Computed values

ωB97M-V//ωB97X-D3(BJ) gives the loss of CO from NbCl5(CO) to give NbCl5 in the gas phase (remark: not checked against measurements) an energy required to break the bond at T = 0 K of 0.30 eV.
one-shot HSE06 on r²SCAN+rVV10 orbitals and geometries gives a free-standing HfO2 slab (parent phase: monoclinic P21/c, orientation: (101), cation layers: 8) (zero adsorbate coverage) (remark: not checked against measurements) a surface energy (mean of both faces) of 1.71 J/m² and an excess energy over the monoclinic bulk crystal (space group P21/c) of 543.7 meV per cation.
HSE06 predicts that wurtzite AlN with 25% In on the cation sublattice, the In atoms filling neighboring basal planes in turn (Al36In12N48 supercell, cell relaxed to zero stress, no domain walls) (remark: not checked against measurements) has an elastic constant C11 of 333 GPa, an elastic constant C12 of 122 GPa, an elastic constant C13 of 105 GPa, an elastic constant C33 of 372 GPa and an elastic constant C44 of 86 GPa.
GGA-PBEsol predicts that ZrB2 in P6/mmm, hexagonal (AlB2 structure, sheared on the (11-20) plane in the [0001] direction, all other stresses zero) (remark: the same calculation in r2SCAN missed its lab check; in r2SCAN an instability sets in before the peak) has an ideal shear strength (ISS) taken as the first peak in true stress of 51.2 GPa.
transition-state theory on optB88-vdW//r²SCAN+rVV10 gives tricarbonyl(trimethylenemethane)ruthenium adsorbed on a full inhibitor layer of 3-hexyne (bound by hexyne → C6H9* + ½ H2; 3.3 per nm²), less one molecule per cell, on Mo (110), bare (surface cell area 1.54 nm², p = 10 Pa) (remark: not checked against measurements; with estimated vibrations) a log₁₀ of the equilibrium fractional surface coverage of the undissociated molecule at 250 °C, reactions excluded of -1.6.
r²SCAN predicts that a Ga atom (bonded to 5 O; to 6 O without the defect; 2.73 Å from the defect) at interstitial H (charge +1; as a hydroxyl; nearest metals Zn at 2.5 Å, Ga at 2.7 Å, In at 2.8 Å, Zn at 2.9 Å and Zn at 3.0 Å) in amorphous InGaZnO4 of low density (5.53 g/cm³) (remark: not checked against measurements; a learned potential made the glass; without the cell's charged background, about 0.2 eV higher per unit of positive charge; with the core hole its sign may differ) has an initial-state gallium 1s core-electron binding energy minus its mean value in the film without defects of 0.42 eV and a change in the atom's initial-state Ga 1s binding energy on introducing the defect of 0.39 eV.
ωB97M-V//ωB97X-D3(BJ) gives gaseous HfCl3(OtBu) (name: (tert-butoxo)trichlorohafnium) (remark: not checked against measurements) a vertical IP of 10.83 eV, an adiabatic ionization potential of 9.94 eV, an adiabatic electron affinity of 0.61 eV and a vertical photodetachment energy of the anion of 2.01 eV.
transition-state theory on r²SCAN+rVV10 predicts that the reaction Hf(NEtMe)4 → C12H31HfN4* + H* (by C-H scission; Hf(NEtMe)4 = tetrakis(ethylmethylamido)hafnium) on bare Cu(111) (1.48 nm² cell, gas at 10 Pa) (remark: this method missed its lab check on sticking probabilities; with estimated vibrations) has an Arrhenius activation energy for reaction from the adsorbed state (250 °C) of 0.46 eV, a log10 of the pre-exponential factor for the reaction from the adsorbed state in s⁻¹ at 250 °C of 13.6, a decadic logarithm of the rate coefficient in s⁻¹ for reaction out of the adsorbed state at 250 °C of 9.2, a decadic logarithm of the reverse reaction rate constant, k in s⁻¹, at 250 °C of 10.0 and a log10 of the reaction probability at 250 °C of 0.0.